Formula, System, Method, Remark, Result
monoclinic (P21/c) Hf₀.₅Zr₀.₅O₂ with Gd on 12.5% and Ce on 6.25% of cation sites and compensating vacancies on 3.12% of O sites, "0 GPa, Hf₁₃Zr₁₃Gd₄Ce₂O₆₂ quasirandom supercell, single configuration", hybrid DFT (HSE06), not checked against measurements; 4f levels left out, calculated band gap (counting any defect levels) 3.67 eV
"Y-doped wurtzite AlN with Y on 16.7% of cation sites, filling adjacent (0001) planes one after another", "σ = 0, Al₄₀Y₈N₄₈ supercell", DFT (r2SCAN), the same calculation in HSE06 missed its lab check, calculated band gap (counting any defect levels) 3.32 eV
Ce-doped polar orthorhombic ZrO₂ (Pca2₁) with Ce on 6.25% of cation sites, "(001) film, in-plane biaxial strain -1%, a single quasi-random Zr₃₀Ce₂O₆₄ configuration", HSE06 on r2SCAN+rVV10 geometries, not checked against measurements, calculated band gap (counting any defect levels) 4.05 eV
6.25 cat.% La + 3.12 cat.% Ge co-doped tetragonal ZrO₂ (P42/nmc) with compensating O vacancies on 1.56% of O sites, "0 GPa, Zr₂₉La₂GeO₆₃ quasirandom supercell, single configuration", HSE06 on r2SCAN+rVV10 geometries, not checked against measurements, calculated band gap (counting any defect levels) 5.52 eV
"P21/c HfO₂ with 3.12% of the cations replaced by Ca, charge-balanced by O vacancies at 1.56% site concentration", "Hf₃₁CaO₆₃ SQS supercell, one configuration, matched to the polar phase's (111) plane at -2% biaxial strain, own lowest-energy orientation", DFT (LDA), not checked against measurements; the monoclinic phase is strongly distorted, calculated band gap (counting any defect levels) 3.86 eV
Ti-doped polar orthorhombic Hf₀.₅Zr₀.₅O₂ (Pca2₁) with Ti on 6.25% of cation sites, "(001) film, -2% biaxial strain, Hf₁₅Zr₁₅Ti₂O₆₄ SQS cell, homogeneous polarization switching via Pbcm with O crossing the cation planes", HSE06 on r2SCAN+rVV10 geometries, -, calculated band gap (at the transition state) 4.73 eV
coherent rutile TiO₂/ZrO₂ multilayer with periodic (001) stacking, "1 and 3 cation planes in turn, stress-free, space group Cmmm", HSE06 on r2SCAN+rVV10 geometries, not checked against measurements, calculated band gap 4.28 eV
"rock salt-type AlN:Zn,Zr (12.5% Zn, 12.5% Zr, relative to all cations)", "0 GPa, Al₃₆Zn₆Zr₆N₄₈ quasirandom supercell, single configuration", DFT (r2SCAN), the same calculation in HSE06 missed its lab check, calculated band gap (counting any defect levels) 1.79 eV
"Er-doped, O-deficient anatase TiO₂ (2 Er_Ti + 1 V_O in 12 f.u.)", "most stable of the configurations tested, unstressed, P1 space group", DD-PBE0 on r2SCAN+rVV10 geometries, not checked against measurements; 4f levels left out, calculated band gap 4.38 eV
anatase TiO₂ co-doped with 1 W on Ti and 2 N on O sites per 8 formula units, "lowest-energy configuration found, relaxed to zero stress, space group Cm", HSE06 on r2SCAN+rVV10 geometries, not checked against measurements, calculated band gap 2.84 eV
Hf-substituted perovskite SrTiO₃ (3 Hf on Ti sites per 8 formula units), "one quasirandom arrangement, vanishing stress tensor, sp. gr. P1", HSE06 on r2SCAN+rVV10 geometries, not checked against measurements, calculated band gap 3.88 eV
zirconium-doped wurtzite Al₀.₇₅Sc₀.₂₅N (12.5% of the cation sites) with 4.17% compensating cation vacancies, "0 GPa, Al₂₈Sc₁₂Zr₆N₄₈ quasirandom supercell, single configuration", hybrid DFT (HSE06), this method missed its lab check, calculated band gap (counting any defect levels) 3.63 eV
B1-phase AlN with Yb occupying 16.7% of cation sites, "0 GPa, Al₄₀Yb₈N₄₈ quasirandom supercell, single configuration", DFT-PBEsol, the same calculation in HSE06 missed its lab check; 4f levels left out, calculated band gap (counting any defect levels) 2.00 eV
"P21/c ZrO₂ with 6.25% of the cations replaced by Er, charge-balanced by O vacancies at 1.56% site concentration", "Zr₃₀Er₂O₆₃ SQS supercell, one configuration, matched to the polar phase's (001) plane at +2% biaxial strain, own lowest-energy orientation", HSE06 on r2SCAN+rVV10 geometries, not checked against measurements; 4f levels left out, calculated band gap (counting any defect levels) 5.08 eV
wurtzite-structure GaN with 33.3% of its cation sites occupied by Lu, "0 GPa, Ga₃₂Lu₁₆N₄₈ quasirandom supercell, single configuration", DFT (r2SCAN), the same calculation in HSE06 missed its lab check, calculated band gap (counting any defect levels) 2.42 eV
polar orthorhombic (Pca21) Hf0.5Zr0.5O2 with Sb on 6.25% of the cation sites and compensating vacancies on 1.56% of the O sites, "stress-free, one quasi-random Hf15Zr15Sb2O63 cell", DFT-PBEsol, not checked against measurements, calculated band gap (counting any defect levels) 2.24 eV
"monoclinic (P21/c) ZrO2 with La on 6.25% of the cation sites and compensating vacancies on 1.56% of the O sites, with the dopants filling adjacent cation planes in turn, normal to the polar phase's b axis", "stress-free, Zr30La2O63 cell", DFT (r2SCAN), not checked against measurements, calculated band gap (counting any defect levels) 3.98 eV
orthorhombic Pca2₁ HfO₂, "biaxial strain +1% in the (001) film plane, domain-wall-free switching through Pbcm with oxygen anions penetrating the cation planes", HSE06 on r2SCAN+rVV10 geometries, -, calculated band gap (at the transition state) 5.97 eV
perovskite SrTiO3, "(111) film clamped to the lattice of BaSnO3, space group Cc", DD-PBE0 on r2SCAN+rVV10 geometries, not checked against measurements, calculated band gap 4.17 eV
"Y,Sc-codoped polar orthorhombic (Pca2_1) ZrO₂ with Y on 3.12% and Sc on 3.12% of the cation sites and compensating vacancies on 1.56% of the O sites", "zero stress, single Zr₃₀YScO₆₃ SQS, homogeneous polarization switching via Pbcm, O ions crossing the cation planes", HSE06 on r2SCAN+rVV10 geometries, -, calculated band gap (at the transition state) 4.76 eV
"cation–anion codoped Pca2₁ ZrO₂ (Sc on 12.5% of cation sites, F on 6.25% of anion sites)", "cell relaxed to zero stress, single Zr₂₈Sc₄O₆₀F₄ SQS, all units switched together via the tetragonal structure", HSE06 on r2SCAN+rVV10 geometries, -, calculated band gap (at the transition state) 5.72 eV
polar Pca2₁ Hf₀.₅Zr₀.₅O₂ containing Al on 6.25% of cation sites together with compensating O-site vacancies on 1.56% of O sites, "uniform switching through the tetragonal structure, (001) film, ε_biax = +2%, one quasirandom Hf₁₅Zr₁₅Al₂O₆₃ cell", HSE06 on r2SCAN+rVV10 geometries, the tetragonal structure is distorted, calculated band gap (at the transition state) 5.01 eV
4-layer stack of BN in Ab Bc Cb Bc stacking, "registry given bottom first, anions in caps", rev-vdW-DF2 with spin-orbit coupling, not checked against measurements, calculated band gap 4.11 eV
baddeleyite-type TiO2 with 5 Hf for Ti in 8 formula units, "one quasirandom arrangement, vanishing stress tensor, sp. gr. P1", HSE06 on r2SCAN+rVV10 geometries, not checked against measurements; the baddeleyite-type cell's phonons weren't tested, calculated band gap 4.23 eV